{"formula": "SrSnMoO6", "sg": "P312", "case": "(11-20) surface, 8.0 Å film", "xc": "HSE06@PBE", "calculated smallest direct gap [eV]": 3.403}
{"formula": "MgCd2ZnS2O2", "sg": "Amm2, no. 38", "xc": "DFT-PBE", "bulk modulus [GPa]": 69}
{"formula": "Sc3Ga2N5", "sg": "I4/mmm, no. 139", "case": "(110) slab, 4.4 Å film", "xc": "DFT (LDA)", "electron affinity [eV]": 3.73}
{"formula": "W5Mo", "sg": "Cmmm, no. 65", "xc": "optB88-vdW", "calculated band gap [eV]": 0.00}
{"formula": "TaNbN2", "sg": "P-3m1", "case": "(10-10) surface, 10.0 Å film", "xc": "DFT-PBE", "work function [eV]": 4.33}
{"formula": "Hf3Ti2N5", "sg": "C2/m, no. 12", "xc": "DFT-PBE", "shortest distance between two atoms [Å]": 2.134}
{"formula": "WP", "sg": "P-6m2, no. 187", "case": "O_P defect, 1 in 18", "xc": "DFT-r2SCAN", "remark": "doubtful: it includes the strain energy of another functional's geometry", "substitution energy [eV]": 0.41}
{"formula": "GeSb2S4", "sg": "R3m, no. 160", "xc": "rev-vdW-DF2", "lattice constant a [Å]": 3.864, "lattice constant c [Å]": 37.65}
{"formula": "GaAl4PAs4", "sg": "R3m, no. 160", "case": "(11-20) slab, 8.0 Å film", "xc": "PBEsol0", "ionization potential [eV]": 6.19}
{"formula": "BiPO4", "sg": "Cmcm", "case": "(001) surface, 3.6 Å film", "xc": "DFT-r2SCAN", "surface energy [J/m2]": 0.45}
{"formula": "SnSi5N8", "sg": "Pm, no. 6", "xc": "DFT-PBEsol", "bulk modulus [GPa]": 184}
{"formula": "ThAl3", "sg": "P63/mmc, no. 194", "case": "C_i^{0} defect, 24-atom cell, Th-rich", "xc": "PET-OMat-S (machine-learned potential)", "formation energy [eV]": 0.94}
{"formula": "FeNi6", "sg": "C2/m, no. 12", "case": "(100) slab, 4.1 Å film", "xc": "DFT (LDA)", "magnetic moment [μB/atom]": 1.06}
{"formula": "NbMoAl10", "sg": "R-3, no. 148", "case": "Si_Al defect (next to 9 Al and 3 Mo), 1 in 40", "xc": "DFT-r2SCAN", "substitution energy [eV]": 0.55}
{"formula": "cotunnite-type ThS2", "case": "(001) slab, 8.6 Å film", "xc": "DFT-PBEsol", "ionization potential [eV]": 6.72}
{"formula": "Mg2PtSi", "sg": "P63/mmc, no. 194", "case": "(10-10) slab, 7.4 Å film", "xc": "DFT-PBEsol", "surface energy [J/m2]": 1.56}